SiO2(101) (α-cristobalite, 4.9 single silanols/nm²), band of the skeletal bend at Si bonded to C and three O (mixed with the skeletal bend at C bonded to two C and Si; skeletal bend at CH bonded to two C; one mode per cell) at the reacting site after the step O-H* + SiPh(OMe)3 → O-SiPh(OMe)2* + MeOH, 1.6 nm² cell
functional: r2SCAN+rVV10
remark: not checked against measurements; the product may have lower forms
absolute IR intensity A per cell (E-field perpendicular to the surface): 0.2 km/mol